DFT results

* α-cristobalite SiO$_2$ (101) with silanol number α$_{OH}$ = 4.9 nm⁻² (single silanols), N atom (in C6H19N3Sb; bonded to 2 C and Sb) of reacted Sb(NMe2)3 (turned into C6H19N3Sb (with H from the slab, on O)), adsorbate coverage of 0.61 per nm²: PBEsol ΔSCF on r2SCAN+rVV10 geometries (remark: not checked against measurements; other products may be lower; less sure, as electrons probably drifted into a level that the hole pulls down) core-level N 1s binding-energy shift (relative to N bonded to 2 C and Sb in gaseous Sb(NMe2)3) 0.00 eV
* hydroxylated m-HfO$_2$($\bar{1}$11) with terminal and bridging OH coverages of 2.3 and 2.3 nm⁻², N atom (bonded to 2 C and Si, and to Hf of the surface) of intact adsorbed SiH(NMe2)3, adsorbate coverage of 0.76 per nm²: PBEsol ΔSCF on r2SCAN+rVV10 geometries (remark: not checked against measurements) core-level N 1s binding-energy shift (relative to N bonded to 2 C and Si in gaseous SiH(NMe2)3) 0.25 eV
* beta-trisilicon tetranitride, defect pair of a P-on-Si substitution and a Ge-on-Si substitution, charge -1, atom: N with 1 Si at 1.73 Å, 1 P at 1.74 Å and 1 Ge at 1.83 Å, 1.7 Å from the defect: r2SCAN ΔSCF (remark: such values missed their lab check) core-level N 1s binding-energy shift (relative to the same site in the perfect crystal) -0.47 eV, core-level N 1s binding-energy shift (relative to the mean over N's sites in the perfect crystal) -0.37 eV, initial-state part of the N 1s shift (relative to the same site in the perfect crystal) -0.05 eV, final-state (screening) part of the N 1s shift (relative to the same site in the perfect crystal) -0.42 eV
* Ru(0001) with 1 ML of H in fcc sites, N atom (in C6H19N2Si, which has no bond to the surface; bonded to 2 C and Si) of reacted SiMe2(NMe2)2 (turned into C6H19N2Si (with H from the slab, with no bond to the surface)), adsorbate coverage of 0.99 per nm²: RPBE ΔSCF on r2SCAN+rVV10 geometries (remark: not checked against measurements; other products may be lower; the hole is probably overscreened in this small cell; a charge-transfer final state, so the main line may lie higher) core-level N 1s binding-energy shift (relative to N bonded to 2 C and Si in gaseous SiMe2(NMe2)2, after adding the adsorbate-free surface's work function) 1.54 eV
* clean (110) surface of molybdenum, N atom (in C8H24N4Ta; bonded to 2 C and Ta, and to Mo of the surface; N-C 1.46 to 1.47 Å, N-Ta 2.15 Å, N-surface Mo 2.27 Å) of reacted Ta(NMe2)5 (split into C8H24N4Ta (on Mo) and C2H6N (on Mo)), adsorbate coverage of 0.89 per nm²: RPBE ΔSCF on r2SCAN+rVV10 geometries (remark: not checked against measurements; other products may be lower) core-level N 1s binding-energy shift (relative to N bonded to 2 C and Ta in gaseous Ta(NMe2)5, the mean over its unlike such atoms, after adding the adsorbate-free surface's work function) 0.61 eV
* structural model 2 of the SiO$_2$ film on Si$_3$N$_4$, N atom (bonded to 3 Si at 1.70 to 1.84 Å; 1.7 Å from the defect's centre; 1.3 Å into the amorphous Si3N4 from the interface) at a Si dangling bond (backed by three N) (charge +1; 2.5 Å into the amorphous Si3N4 from the interface) in a stack: PBEsol ΔSCF on HSE06 geometries (remark: atoms' shifts narrowly missed their lab check; one small model of the interface) core-level N 1s binding-energy shift (relative to the same atom without the defect) 1.25 eV, initial-state part of the N 1s shift (relative to the same atom without the defect) 1.41 eV, final-state (screening) part of the N 1s shift (relative to the same atom without the defect) -0.16 eV
* wurtzite GaN (space group P63mc), vacancy of Ga next to interstitial F, charge -2, atom: N with 1 F at 1.47 Å and 3 Ga at 1.95 to 1.96 Å, 1.5 Å from the defect: PBEsol ΔSCF on r2SCAN geometries (remark: such values missed their lab check) core-level N 1s binding-energy shift (relative to the perfect crystal) 1.15 eV
* Si(100)-(2×1) slab with one OH at the same end of every dimer in a row and one H at the opposite end, N atom (in C6H19N3Sn; bonded to 2 C and Sn; one of 2 alike) of reacted Sn(NMe2)4 (split into C6H19N3Sn (with H from the slab, on Si) and C2H6N (on Si)), adsorbate coverage of 0.85 per nm²: HSE06 ΔSCF on r2SCAN+rVV10 geometries (remark: not checked against measurements; other products may be lower) core-level N 1s binding-energy shift (relative to N bonded to 2 C and Sn in gaseous Sn(NMe2)4) -0.65 eV